Calculated properties

| Compound | System | Method | Remark | Surface stress f_xx (x along the 7.33 Å cell edge, tensile > 0) [N/m] | Surface stress perpendicular to the 7.33 Å cell edge (tensile positive) [N/m] | Magnitude of the surface shear stress along the 7.33 Å cell edge [N/m] |
|---|---|---|---|---|---|---|
| isolated slab with 5 metal-atom layers built from bulk P21/c ZrO₂ in the (111) orientation | H₂O adsorbed on both faces, 2 per 49 Å² on each | r2SCAN+rVV10 | not checked against measurements | 3.91 | 0.46 | 0.79 |